compound	system	theory	remark	bond length d_N–H in the product for the bond formed in the reaction [angstrom]
amorphous Si₃N₄ with 4.3 × 10¹⁴ F/cm² and 4.3 × 10¹⁴ NH/cm²	etch step H(g) → H (on the site's neighbour N), with none of the surface's bonds parted (the first reaction of H• near the Si-N back bond (to *NH) of (*N)2(*NH)SiF), near the site: one N that starts bonded to H at 1.01, Si at 1.69 and Si at 1.71 Å, 1.16 nm² cell	r²SCAN+rVV10	its edge-sharing tetrahedra may be unusually reactive; one patch of a glass that a learned potential made; one site of one small amorphous model; the surface is metastable, as it has a lower form	1.02